Calculations on the (001) surface of LiBeN (P2_1/c, no. 14) (thickness t = 11.8 Å) with PBEsol+D3(BJ) (remark: doubtful: it includes the strain energy of another functional's geometry) yield a specific surface energy of 3.13 J/m2.
With DFT-HSE06, we obtain for the (001) surface of Ni8InSn2 (Immm, no. 71) (thickness t = 10.9 Å) (remark: doubtful: it includes the strain energy of another functional's geometry) a specific surface energy of 1.86 J/m2.
Calculations on the (10-10) surface of C14 Laves phase YbCd2 (thickness t = 15.4 Å) with MACE-MPA-0 (machine-learned potential) yield a specific surface energy of 0.57 J/m2.
With HISS+SOC, we obtain for the (110) surface of CaYPt2 (P4/mmm, no. 123) (thickness t = 7.3 Å) (remark: doubtful: it includes the strain energy of another functional's geometry) a specific surface energy of 1.01 J/m2.
With DFT (LDA), we obtain for the (11-20) surface of LiYbPb (P-6m2, no. 187) (thickness t = 9.7 Å) (remark: doubtful: it includes the strain energy of another functional's geometry) a specific surface energy of 0.86 J/m2.
With DFT (LDA), we obtain for the (010) surface of Ti2V2C3 (C2/m) (7.5 Å film) (remark: doubtful: it includes the strain energy of another functional's geometry) a specific surface energy of 3.87 J/m2.
Calculations on the (11-20) surface of CoPdGe2Si2 (R3m, no. 160) (thickness t = 4.0 Å) with DFT-PBEsol yield a specific surface energy of 1.21 J/m2.
Calculations on the (110) surface of MgTi2Nb (P4/mmm, no. 123) (thickness t = 4.7 Å) with DFT-r2SCAN yield a specific surface energy of 1.67 J/m2.
Calculations on the (100) surface of BaSrMgAs2 (Cmc21) (4.5 Å film) with PET-OMAD-S (machine-learned potential) yield a specific surface energy of 0.64 J/m2.
With DFT (LDA), we obtain for the (11-20) surface of Au2Cu2Sn3Bi (P3m1, no. 156) (thickness t = 10.7 Å) (remark: doubtful: it includes the strain energy of another functional's geometry) a specific surface energy of 1.00 J/m2.
Calculations on the (010) surface of Ta11Nb (Cmmm) (7.0 Å film) with DFT-HSE06 (remark: doubtful: it includes the strain energy of another functional's geometry) yield a specific surface energy of 2.66 J/m2.
With DFT (LDA), we obtain for the (100) surface of Na5GaGe2 (P2_1/m, no. 11) (thickness t = 11.1 Å) (remark: doubtful: it includes the strain energy of another functional's geometry) a specific surface energy of 0.38 J/m2.
Calculations on the (110) surface of Hf2NbAg (P4/mmm, no. 123) (thickness t = 4.8 Å) with DFT-r2SCAN yield a specific surface energy of 1.86 J/m2.
With DFT-PBEsol, we obtain for the (010) surface of PdNiSn (P2_1/m, no. 11) (thickness t = 9.4 Å) a specific surface energy of 1.57 J/m2.
With DFT-HSE06, we obtain for the (100) surface of LaRuGe3 (I4mm, no. 107) (thickness t = 8.8 Å) (remark: doubtful: it includes the strain energy of another functional's geometry) a specific surface energy of 1.23 J/m2.
Calculations on the (101) surface of Ag3Cu2 (P4/nmm) (5.6 Å film) with EAM (force field) yield a specific surface energy of 1.18 J/m2.
With DFT (LDA), we obtain for the (110) surface of Sc2IrCo (Fm-3m, no. 225) (thickness t = 11.1 Å) (remark: doubtful: it includes the strain energy of another functional's geometry) a specific surface energy of 2.14 J/m2.
With OFR2, we obtain for the (110) surface of VPd2Ag (P4/mmm) (9.8 Å film) (remark: doubtful: it includes the strain energy of another functional's geometry) a specific surface energy of 1.70 J/m2.
With DFT-r2SCAN, we obtain for the (0001) surface of Sr3RhN3 (P6_3/m, no. 176) (thickness t = 7.9 Å) a specific surface energy of 0.76 J/m2.
With DFT (LDA), we obtain for the (10-10) surface of Ti2Ni3Cu3 (R32, no. 155) (thickness t = 9.8 Å) (remark: doubtful: it includes the strain energy of another functional's geometry) a specific surface energy of 2.74 J/m2.
Calculations on the (010) surface of Ir3B2 (Fdd2, no. 43) (thickness t = 12.0 Å) with r2SCAN+SOC yield a specific surface energy of 2.77 J/m2.
With PET-OMat-S (machine-learned potential), we obtain for the (0001) surface of Ni2Se3 (R-3c, no. 167) (thickness t = 10.4 Å) a specific surface energy of 0.08 J/m2.
Calculations on the (11-20) surface of Sc4C2F (R-3m, no. 166) (thickness t = 8.2 Å) with DFT-r2SCAN yield a specific surface energy of 1.77 J/m2.
Calculations on the (11-20) surface of Ba2Pt6AlP (R-3m, no. 166) (thickness t = 13.1 Å) with DFT-HSE06 (remark: doubtful: it includes the strain energy of another functional's geometry) yield a specific surface energy of 1.05 J/m2.
With WC, we obtain for the (11-20) surface of SrYZn2Ga2 (P-3m1, no. 164) (thickness t = 8.9 Å) (remark: doubtful: it includes the strain energy of another functional's geometry) a specific surface energy of 1.22 J/m2.
With PET-MAD-S 1.6 (machine-learned potential), we obtain for the (11-20) surface of RbSbTe2 (R3m, no. 160) (thickness t = 8.9 Å) a specific surface energy of 0.18 J/m2.
Calculations on the (010) surface of Ti2Nb3N5 (C2/m, no. 12) (thickness t = 4.3 Å) with BLYP (remark: doubtful: it includes the strain energy of another functional's geometry) yield a specific surface energy of 0.80 J/m2.
With DFT-HSE06, we obtain for the (001) surface of BaRh4Sn6 (I-42m) (4.8 Å film) (remark: doubtful: it includes the strain energy of another functional's geometry) a specific surface energy of 1.06 J/m2.
With DFT-PBEsol, we obtain for the (11-20) surface of LaAgSeTe (R-3m, no. 166) (thickness t = 4.7 Å) a specific surface energy of 0.39 J/m2.
With DFT-r2SCAN, we obtain for the (10-10) surface of MnIr3Al2 (P-3m1) (3.7 Å film) (remark: doubtful) a specific surface energy of 2.72 J/m2.
Calculations on the (11-20) surface of rhombohedral barium cerium oxide (R-3c, no. 167) (thickness t = 6.2 Å) with MACE-MPA-0 (machine-learned potential) yield a specific surface energy of 0.66 J/m2.
With vdW-DF-cx, we obtain for the (100) surface of NbSi2C3 (Imm2) (9.4 Å film) (remark: doubtful: it includes the strain energy of another functional's geometry) a specific surface energy of 2.22 J/m2.